Calculated properties

[r²SCAN] Cl on O's site in amorphous Ga-Zn oxide (Ga:Zn = 5:1), charge +1, as a chloride ion, with Cl bonded to Ga at 2.26 Å, Ga at 2.31 Å (remark: a learned potential made the glass): highest harmonic wavenumber of the defect's atoms, with the host held = 342 cm-1, Bader charge of that Cl = -0.63 e
[r²SCAN] one added water molecule (whole or as two hydroxyls) in amorphous In-Zn oxide (In:Zn = 1:1), charge 0, as two hydroxyls, with O bonded to Zn at 1.91 Å, Zn at 2.03 Å, In at 2.34 Å, and O bonded to Zn at 1.97 Å, In at 2.23 Å, Zn at 2.29 Å (remark: a learned potential made the glass): highest harmonic wavenumber of the defect's atoms, with the host held = 3242 cm-1, mean Bader charge of that O = -1.29 e